First-principles data

compound & case & theory & remark & reaction threshold energy from thermochemistry at 0 K [eV] \\
\hline
gas-phase dissociative ionization e⁻ + Ta(O)Me3 → Ta(O)Me2 + CH3⁺ + 2 e⁻ & - & ωB97M-V//ωB97X-D3(BJ) & not checked against measurements & 13.26 \\
gas-phase dissociative ionization e⁻ + SiCl2(NEt2) → SiCl(NEt2)⁺ + Cl + 2 e⁻ & - & r2SCAN-D4//ωB97X-D3(BJ) & not checked against measurements & 11.00 \\
gas-phase negative ion formation via e⁻ + CF$_3$COF → CF$_3$CO + F⁻ & parent molecule: trifluoroacetyl fluoride & CCSD(T)//ωB97X-D3(BJ) & not checked against measurements & 1.71 \\
gas-phase ion-pair production with cation rearrangement (e⁻ + MoH$_2$F$_4$ → MoH$_2$F$_3$⁺ + F⁻ + e⁻) & - & PBE0-D3(BJ)//ωB97X-D3(BJ) & not checked against measurements & 9.09 \\
the gas-phase dissociative ionization e⁻ + TeOBr2 → TeBr2⁺ + O + 2 e⁻ & - & ωB97M-V//ωB97X-D3(BJ) & not checked against measurements & 11.97 \\
the gas-phase ion-pair formation e⁻ + CF4 → CF3⁺ + F⁻ + e⁻ & - & B2GP-PLYP-D3(BJ)//ωB97X-D3(BJ) & not checked against measurements & 11.14 \\
the gas-phase ion-pair formation e⁻ + TiCl3(NHMe) → TiCl2(NHMe)⁺ + Cl⁻ + e⁻ & - & CCSD(T)//ωB97X-D3(BJ) & not checked against measurements; some of this molecule's thresholds have a large triples correction & 8.38 \\
gas-phase ion-pair formation e⁻ + HfCl4(PMe3) → HfCl3(PMe3)⁺ + Cl⁻ + e⁻ & - & B2GP-PLYP-D3(BJ)//ωB97X-D3(BJ) & not checked against measurements & 7.08 \\